Compound	Space group	Method	Result
MgTi2Zr	P4mm	r²SCAN	calculated density 4.390 g/cm^3; average nearest-neighbor distance 2.896 Å; unit cell dimension a 2.954 Å; c 9.155 Å; mean distance between the titanium site and the 12 closest atoms 2.969 Å
Zr5Mo	Cmmm	r²SCAN	calculated density 6.969 g/cm^3; average nearest-neighbor distance 2.905 Å; unit cell dimension a 5.008 Å; lattice parameter b 15.49 Å; c 3.390 Å; mean distance between the zirconium site and the 14 closest atoms 3.292 Å